{"formula": "As2 Cd1 Ge1 K1", "sg": "P-1, #2", "xc": "r²SCAN", "G-modulus [GPa]": 16, "Young modulus [GPa]": 40}
{"formula": "Pt2 Th1", "sg": "I4/mmm, #139", "xc": "r²SCAN", "G-modulus [GPa]": 66, "Young modulus [GPa]": 175}
{"formula": "Au4 La3 Si4", "sg": "Immm, #71", "xc": "r2SCAN+rVV10", "G-modulus [GPa]": 58, "Young modulus [GPa]": 148}
{"formula": "Al1 Cu1 Y1", "sg": "P-62m, #189", "xc": "r²SCAN", "G-modulus [GPa]": 45, "Young modulus [GPa]": 116}
{"formula": "Cu1 Mn1 O4 P1", "sg": "Cmcm, #63", "xc": "r2SCAN+U", "G-modulus [GPa]": 49, "Young modulus [GPa]": 131}
{"formula": "H6 Nb2 Zr1", "sg": "Immm, #71", "xc": "r²SCAN", "G-modulus [GPa]": 64, "Young modulus [GPa]": 171}
{"formula": "ordered Sr0.5Ca0.5AlSiN3", "sg": "P1, #1", "xc": "r²SCAN", "G-modulus [GPa]": 100, "Young modulus [GPa]": 251}
{"formula": "Mg1 O3 Pt1", "sg": "R-3, #148", "xc": "r²SCAN", "G-modulus [GPa]": 75, "Young modulus [GPa]": 198}
{"formula": "Ba1 Cu1 O2", "sg": "P4/mmm, #123", "xc": "r2SCAN+U", "G-modulus [GPa]": 63, "Young modulus [GPa]": 159}
{"formula": "Cl1 La1 Te1", "sg": "P4/nmm, #129", "xc": "r²SCAN", "G-modulus [GPa]": 29, "Young modulus [GPa]": 75}
{"formula": "In3 Pt2 Sc3", "sg": "P-62m, #189", "xc": "r²SCAN", "G-modulus [GPa]": 47, "Young modulus [GPa]": 122}
{"formula": "TbZnSbO", "sg": "P4/nmm", "xc": "r²SCAN", "G-modulus [GPa]": 32, "Young modulus [GPa]": 84}
{"formula": "As2 P6 Sr5", "sg": "C2/m, #12", "xc": "r2SCAN+rVV10", "G-modulus [GPa]": 34, "Young modulus [GPa]": 83}
{"formula": "Au1 Ni1 O4 Rb2", "sg": "Amm2, #38", "xc": "r²SCAN", "G-modulus [GPa]": 15, "Young modulus [GPa]": 39}
{"formula": "SrCaGe", "sg": "Pnma", "xc": "r²SCAN", "G-modulus [GPa]": 24, "Young modulus [GPa]": 60}
{"formula": "columbite-type NiNb2O6", "xc": "r2SCAN+U", "G-modulus [GPa]": 76, "Young modulus [GPa]": 199}